crystal; symmetry; method; average volume per atom [Å^3/atom]
PdPbBi; P213; r2SCAN+rVV10; 26